Calculated properties

triclinic BaAu6Ge4 in P1; DFT-r2SCAN; electrons per atom (filled shells, Ba 5p): 6.0; band centre from the Fermi level (filled shells, Ba 5p): -13.92 eV; electrons per atom (filled shells, Au 5d): 9.6; band centre from the Fermi level (filled shells, Au 5d): -4.92 eV; electrons per atom (filled shells, Ge 4s): 1.7; band centre from the Fermi level (filled shells, Ge 4s): -8.53 eV
monoclinic Ta3VMo in C2/m; DFT-r2SCAN; electrons per atom (filled shells, Ta 5d): 4.0; band centre from the Fermi level (filled shells, Ta 5d): -1.99 eV; electrons per atom (filled shells, V 3d): 3.9; band centre from the Fermi level (filled shells, V 3d): -1.38 eV; electrons per atom (filled shells, Mo 4d): 5.4; band centre from the Fermi level (filled shells, Mo 4d): -2.05 eV
double perovskite Cs2NaBiF6; DFT-r2SCAN; electrons per atom (filled shells, F 2p): 5.7; band centre from the valence band top (filled shells, F 2p): -2.44 eV
tetragonal YPd7Ge2 in I4/mmm; DFT-r2SCAN; electrons per atom (filled shells, Ge 4p): 2.7; band centre from the Fermi level (filled shells, Ge 4p): -4.24 eV
monoclinic Sc6GeAs3S2 in C2/m; DFT-r2SCAN; electrons per atom (filled shells, As 4s): 1.6; band centre from the Fermi level (filled shells, As 4s): -11.27 eV; electrons per atom (filled shells, As 4p): 4.1; band centre from the Fermi level (filled shells, As 4p): -3.11 eV; electrons per atom (filled shells, S 3p): 4.8; band centre from the Fermi level (filled shells, S 3p): -5.02 eV
Ba7In13 in P-3m1; DFT-r2SCAN; electrons per atom (filled shells, Ba 5p): 6.0; band centre from the Fermi level (filled shells, Ba 5p): -14.21 eV; electrons per atom (filled shells, In 5s): 1.3; band centre from the Fermi level (filled shells, In 5s): -5.17 eV; electrons per atom (filled shells, In 5p): 2.4; band centre from the Fermi level (filled shells, In 5p): -2.25 eV
monoclinic NaYGe2O6 in C2/c; DFT-r2SCAN; electrons per atom (filled shells, Y 4d): 1.2; band centre from the valence band top (filled shells, Y 4d): -2.23 eV; electrons per atom (filled shells, Ge 4s): 0.6; band centre from the valence band top (filled shells, Ge 4s): -6.80 eV; electrons per atom (filled shells, Ge 4p): 1.0; band centre from the valence band top (filled shells, Ge 4p): -3.54 eV
tetragonal Pt5InTe in P4/mmm; DFT-r2SCAN; electrons per atom (filled shells, Te 5s): 1.8; band centre from the Fermi level (filled shells, Te 5s): -13.22 eV; electrons per atom (filled shells, Te 5p): 3.9; band centre from the Fermi level (filled shells, Te 5p): -5.73 eV
rhombohedral ThPa3O8 in R-3m; DFT-r2SCAN; electrons per atom (filled shells, Pa 5f): 1.7; band centre from the Fermi level (filled shells, Pa 5f): -2.96 eV; electrons per atom (filled shells, O 2p): 4.6; band centre from the Fermi level (filled shells, O 2p): -6.16 eV
monoclinic RbLaTiS4 in P21/m; r2SCAN+rVV10; electrons per atom (filled shells, S 3p): 4.7; band centre from the valence band top (filled shells, S 3p): -1.57 eV
tetragonal SrMgIn2Ga in I-4m2; DFT-r2SCAN; electrons per atom (filled shells, Ga 4p): 2.5; band centre from the Fermi level (filled shells, Ga 4p): -2.96 eV
tetragonal HfFe4P2 in P42/mnm; DFT-r2SCAN; electrons per atom (filled shells, Hf 5d): 3.3; band centre from the Fermi level (filled shells, Hf 5d): -3.28 eV; electrons per atom (filled shells, Fe 3d): 6.8; band centre from the Fermi level (filled shells, Fe 3d): -2.72 eV; electrons per atom (filled shells, P 3p): 3.9; band centre from the Fermi level (filled shells, P 3p): -5.43 eV